Simulation summary

monoclinic Mg₂O₄Zr in C2/m
functional: DFT-PBEsol
me*: 0.72 m_0

K2Li2MgZnTe4 in Cm
functional: DFT-r2SCAN
cell volume per atom: 30.5 Å3/atom

rhombohedral Mg₃Zr₂ in R-3m, (0001) biaxial strain, ε = +2%
functional: PET-MAD-S 1.6 (machine-learned potential)
remark: without LO-TO splitting
highest-frequency Γ mode without LO–TO splitting: 243 1/cm

cubic HgKRbTe in F-43m
functional: DFT-PBEsol
me*: 0.35 m_0

tetragonal AuMg₄Sn in I422
functional: rMGGAC
density of electronic states g(E) within roughly 0.2 eV on either side of the Fermi level: 0.380 states/eV per atom

monoclinic Ba₃CdMg₃Pd₃Zn₂ in Cm
functional: BEEF-vdW
density of electronic states g(E) within roughly 0.4 eV on either side of the Fermi level: 0.566 states/eV per atom

rhombohedral AsBi₃Se₃Te₃ in R3m
functional: PET-MAD-S 1.6+D3(BJ) (machine-learned potential)
lowest optical phonon frequency at Γ (imaginary shown as negative): 16.73 1/cm

tetragonal Na₃O₄Re in I-42m
functional: MACE-MPA-0 (machine-learned potential)
lowest optical phonon frequency at Γ (imaginary shown as negative): 114.4 1/cm

orthorhombic CrGa in Cmcm
functional: HSE12s
remark: doubtful: it relaxed to a cell whose proportions differ from the given one's by over 8%
density of electronic states g(E) within roughly 0.2 eV on either side of the Fermi level: 0.293 states/eV per atom
spin polarization around the Fermi energy: 8.35 %
maximum site-projected spin moment: 4.105 μ_B

tetragonal Ge₉Si in I-4
functional: DFT-PBEsol
remark: doubtful: the gap is so narrow that the bands may be inverted
hole conductivity effective mass (directional harmonic mean): 0.038 m_0

tetragonal B₂GaN₂P in I-4m2
functional: vdW-DF2
bulk modulus B0: 179 GPa

tetragonal BaCa₂MgO in P4/mmm
functional: DFT-PBEsol
heat of formation: -1.11 eV per atom

monoclinic AlF₄In in C2/c
functional: DFT-PBEsol
remark: without LO-TO splitting
highest-frequency Γ mode without LO–TO splitting: 622 1/cm

rhombohedral CsNbO₃ (cesium metaniobate) in R3m
functional: DFT (LDA)
heat of formation: -2.73 eV per atom

Be2Zn3S4Se in I-4m2, +1.2% shear strain between [100] and [001]
functional: DFT-PBEsol
calculated bandgap: 2.70 eV

monoclinic H₈PdPtSr₂ in C2/m
functional: DD-RSH-CAM
calculated bandgap: 3.03 eV